DFT results

Within SevenNet-l3i5+D3(BJ) (machine-learned potential), Lu<sub>2</sub>O<sub>5</sub>Sr<sub>2</sub> (P4/mmm) is found to have a heat of formation of -3.22 eV atom⁻¹.
Ni6In2BiSb (P-6m2) was studied in MACE-MPA-0 (machine-learned potential), where its heat of formation equals -0.03 eV atom⁻¹.
Within MS-PBEl, F<sub>5</sub>Hg<sub>2</sub>K (Immm) is found to have a heat of formation of -1.60 eV atom⁻¹.
Ba<sub>2</sub>InPSb (P2<sub>1</sub>/m) was studied in DFT-HSE06 (remark: doubtful: it includes the strain energy of another functional's geometry), where its heat of formation equals -0.93 eV atom⁻¹.
Within AM05, Pb<sub>2</sub>S<sub>5</sub>Se<sub>2</sub>Zn<sub>5</sub> (R3m) (remark: doubtful: it includes the strain energy of another functional's geometry) is found to have a heat of formation of -0.53 eV atom⁻¹.
AlKSe<sub>2</sub> (I4/mcm) was studied in optPBE-vdW, where its heat of formation equals -1.21 eV atom⁻¹.
Rb2ZnPo2 (Ibam) was studied in optB88-vdW, where its heat of formation equals -0.81 eV atom⁻¹.
Within DFT-r2SCAN, Cu<sub>3</sub>Ga<sub>2</sub>Pd<sub>3</sub> (Pmmm) is found to have a heat of formation of -0.38 eV atom⁻¹.
Within DFT (LDA), AuCsF<sub>4</sub> (P4/mmm) is found to have a heat of formation of -1.87 eV atom⁻¹.
Within MACE-MPA-0 (machine-learned potential), Ba2Ni3P3 (Immm) is found to have a heat of formation of -0.69 eV atom⁻¹.
As<sub>2</sub>B<sub>5</sub>In<sub>3</sub>N<sub>6</sub> (Pmm2) was studied in rev-vdW-DF2, where its heat of formation equals 0.29 eV atom⁻¹.
Within DFT-r2SCAN, CuMg<sub>2</sub>S<sub>4</sub>Sc (I-42m) is found to have a heat of formation of -1.48 eV atom⁻¹.
As measured, CuS (hexagonal, P63/mmc) has a formation enthalpy of -53 kJ/mol, or -0.275 eV/atom. Within DFT-r2SCAN, CuS (P6<sub>3</sub>mc) is found to have a heat of formation of -0.28 eV atom⁻¹.
TaRu4NiAl2 (R-3m) was studied in RPA@r²SCAN, where its heat of formation equals -0.48 eV atom⁻¹.
OPSe (I4/mmm) was studied in mBEEF, where its heat of formation equals 0.04 eV atom⁻¹.
OSc<sub>2</sub> (I4<sub>1</sub>/amd) was studied in DFT (LDA) (remark: doubtful: it includes the strain energy of another functional's geometry), where its heat of formation equals -2.30 eV atom⁻¹.
Within BEEF-vdW, HgPbZnCdS4 (Cm) is found to have a heat of formation of -0.48 eV atom⁻¹.
Within DFT-r2SCAN, CaRh<sub>3</sub>Si<sub>2</sub> (P6/mmm) is found to have a heat of formation of -0.96 eV atom⁻¹.
Co<sub>2</sub>Si<sub>4</sub>VW<sub>2</sub> (P3m1) was studied in DFT-PBEsol, where its heat of formation equals -0.14 eV atom⁻¹.
Within DFT-PBEsol, HfLa<sub>2</sub>O<sub>6</sub>Sr (R-3) is found to have a heat of formation of -3.42 eV atom⁻¹.
Within DFT-PBEsol, Co<sub>2</sub>MoTi<sub>3</sub> (P-3m1) is found to have a heat of formation of -0.35 eV atom⁻¹.
Within DFT-r2SCAN, GaHg<sub>2</sub>RbTe<sub>4</sub> (I222) is found to have a heat of formation of -0.52 eV atom⁻¹.
Within PET-OMat-S (machine-learned potential), Be<sub>3</sub>HgS<sub>4</sub> (P-43m) is found to have a heat of formation of -0.73 eV atom⁻¹.
Br<sub>5</sub>CuFr<sub>2</sub> (P4/mmm) was studied in DFT-PBEsol, where its heat of formation equals -1.11 eV atom⁻¹.